Simulation summary

HSE06-D3(BJ)//r2SCAN+rVV10 gives the reaction Hf(PEt3)* + 4 F* → Hf vacancy + HfF4(PEt3)(g) at a top Hf atom (originally bonded to 6 F; already out on the surface, 6.3 Å from its lattice site) on fluorinated monoclinic HfO2(-111) surface at a F coverage of 18.3 nm⁻² (1.31 nm² cell of a rebuilt version of the surface) (remark: not checked against measurements; the surface has many rebuilt forms, and lower ones may exist; the surface is metastable, as it has a lower form) an energy cost of releasing the etch product from the surface into the gas phase of 3.50 eV.

rev-vdW-DF2//r2SCAN+rVV10 gives the reaction AlI3* → Al vacancy + AlI3(g) at a top Al atom (originally bonded to 6 F) on α-AlF3(01-12) at its sixfold site (1.92 nm² cell) (remark: not checked against measurements; a state may be metastable) an energy cost of releasing the etch product from the surface into the gas phase of 2.29 eV.